Within r2SCAN-D4//ωB97X-D3(BJ), the RuO2⁻ + O dissociation channel of electron attachment to an isolated RuO3 molecule (remark: not checked against measurements) is found to have a 0 K thermochemical threshold energy of 2.66 eV. The reaction Ru(tmm)(CO)3 → C7H5O3Ru* + H* (by C-H scission; Ru(tmm)(CO)3 = tricarbonyl(trimethylenemethane)ruthenium) at a full inhibitor layer of benzaldehyde (bound by benzaldehyde → C7H5O* + ½ H2; 2.5 per nm²), less one molecule per cell, on clean Ru(0001) (10 Pa gas pressure, 1.57 nm² cell) was studied in transition-state theory on r2SCAN+rVV10 (remark: not checked against measurements; assumes that the H is carried off; with estimated vibrations), where its log10(r_net / s⁻¹) per site at 150 °C, competing reactions neglected equals 3.4, its log10(r_net / s⁻¹) per site at 250 °C, competing reactions neglected equals 2.5 and its log10(r_net / s⁻¹) per site at 350 °C, competing reactions neglected equals 2.0.